First-principles data

| Formula | Symmetry | Case | Theory | Remark | Result |
|---|---|---|---|---|---|
| reactant complex of the gas-phase reaction Ru(EtCp)(dmpd) + Si(OH)4 → Ru(OSi(OH)3)(EtCp) + Hdmpd | - | singlet; second reactant: a molecular model of a silanol, in a model with no Si-H; surface modeled: silica; Hdmpd: 2,4-dimethyl-1,3-pentadiene, dmpd: 2,4-dimethylpentadienyl | PBE0-D3(BJ)//ωB97X-D3(BJ) | not checked against measurements | enthalpy relative to the separated reactants at 298 K -38.1 kJ/mol |
| Sr2Pt2Cd | Immm | r2SCAN structure, axes a < b < c | HSE06 | - | ballistic conductance per unit area across the (111) plane 0.501 ×10¹⁵ S/m² |
| LaRhSn | P-62m | r2SCAN structure | PBEsol + Boltzmann transport with a constant mean free path | the same calculation in r2SCAN missed its lab check | 295 K ordinary Hall coeff. (low field, B along a, − for electrons, + for holes) -0.365 ×10⁻¹⁰ m³/C; RH (ordinary, B → 0, B ∥ c, T = 295 K, negative if electron-like) 5.52 ×10⁻¹⁰ m³/C; low-field ordinary Hall constant at 295 K, averaged over field directions (positive if hole-like) 1.60 ×10⁻¹⁰ m³/C |
| gaseous CF3CH=CHF⁺ | - | doublet, cation of: (E)-1,3,3,3-tetrafluoropropene | ωB97X-D3(BJ) | - | shortest C–F bond length 1.267 Å; maximum C–F bond length 1.324 Å; internuclear distance of the C–H bond 1.091 Å; shortest distance between two bonded carbon atoms 1.409 Å; bond length r_max(C–C) 1.527 Å |
| amorphous oxide of In and Ga in the atomic ratio 1:5 | - | O vacancy (charge +1; the missing O was bonded to 3 Ga; nearest metals Ga at 1.7 Å, Ga at 1.8 Å, Ga at 2.3 Å, Ga at 2.7 Å and Ga at 3.4 Å) | HSE06 | not checked against measurements; a learned potential made the glass; the structure isn't a minimum in HSE06 | ΔE vs. the mean of the q+1 and q−1 charge states (state q never stable if ΔE > 0) 1.45 eV |
| a-InGaZnO (In:Ga:Zn = 3:1:1) | - | O atom (bonded to 3 In and 1 Ga at 1.95 to 2.18 Å), defect-free quenched configuration #3 | LAK on r²SCAN geometries | such values missed their lab check; a learned potential made the glass | ¹⁷O quadrupolar coupling constant C_Q 2.29 MHz |
| amorphous InGaZnO4 | - | O atom (bonded to 2 In and 1 Ga; 2.57 Å from the defect) at interstitial H (charge -1; as H on metal; nearest metals Ga at 1.8 Å, In at 1.9 Å, Ga at 2.7 Å, Zn at 3.0 Å and In at 3.1 Å) | LAK on r²SCAN geometries | such values missed their lab check; a learned potential made the glass; usually not the lowest form at this charge | ¹⁷O quadrupolar coupling constant C_Q 5.38 MHz |
| reaction Ru(C2H5)Cp(CO)2* + O* → Ru(cyclo[CCHCHCHCH])(C2H5)(CO)2* + OH* on Ru(0001) | - | - | harmonic transition-state theory on rev-vdW-DF2 | this method missed its lab check on barriers | log10 of the forward rate constant in s⁻¹ at 200 °C, per site at unit coverages 2.0; log10 of the forward rate constant in s⁻¹ at 300 °C, per site at unit coverages 3.9; log10 of the forward rate constant in s⁻¹ at 400 °C, per site at unit coverages 5.3 |
| interstitial H in amorphous In-Ga-Zn oxide (In:Ga:Zn = 4:1:1) | - | - | HSE06 (relaxed in HSE06) | a learned potential made the glass; not checked against measurements; the RPA puts such levels lower in energy; some of its traps are shallow in r2SCAN, and may ionise in a larger cell | sample-to-sample standard deviation of the +1/-1 charge-state transition level, between the ground-state sites of each charge 0.11 eV |
| inward diffusion of C at the Al-terminated Al3Ta(110) surface | - | 1.4 C atoms/nm², from its most stable site up to 2.15 Å deep to that 2.15 to 4.3 Å deep | rev-vdW-DF2 | not checked against measurements; a whole plane shifted sideways, so it may depend on the slab's size | pre-exp. factor (300 °C) 9.4e+12 s⁻¹ |
| bare Mo(110) surface | - | C atom (bonded to 3 C and Ru; one of 2 alike) of intact adsorbed tricarbonyl(2,3-dimethylbutadiene)ruthenium, surface coverage 0.89 nm⁻² | r²SCAN ΔSCF on r²SCAN+rVV10 geometries | its lab check passed, but had no case like this; at best metastable, as a reacted form is lower; a charge-transfer final state, so the main line may lie higher | Fermi-referenced C 1s XPS binding energy calibrated to a single measured peak 284.92 eV |
| dinickel silicide | Pnma | F trapped at a vacancy of Ni, lowest-energy Ni site, F coordinated to 1 Si | PBEsol on rescaled r²SCAN geometries | not checked against measurements | interstitial F–vacancy binding energy without zero-point correction (positive = attractive) 2.07 eV; trapping energy of interstitial fluorine at the vacancy (positive if trapping is favourable, including r2SCAN zero-point energy) 2.08 eV |